At the HSE03 level, Mg-site Ag in orthorhombic YbMgSi (space group Pnma) (1/8 substitution) shows a density of states within about 0.4 eV of the Fermi level of 0.444 states/eV per atom.
According to DFT-LDA, neutral antisite vanadium on the Cr sublattice in cubic VCr4Al (space group F-43m) (24 atoms/cell) has a density of states within about 0.4 eV of the Fermi level of 0.614 states/eV per atom.
According to GGA-PBEsol, orthorhombic TiVMo2Pd2 (space group Imma) has a density of states within about 0.4 eV of the Fermi level of 0.697 states/eV per atom, a shear modulus (Hill average) of 82.83 GPa, a Young's modulus (Hill average) of 220.1 GPa, a highest zone-centre vibration of the computed cell of 289.6 cm⁻¹, an energy of mixing from VMoPd and TiMoPd in the P4/nmm structure of -7.039 meV/atom and a Poisson's ratio (Hill average) of 0.329.
According to r2SCAN meta-GGA, FeRh2Pt (space group P4/mmm) has a density of states within about 0.4 eV of the Fermi level of 0.722 states/eV per atom, a spin polarisation near the Fermi level of 7.83 % and a largest spin moment on one atom of 3.449 μB.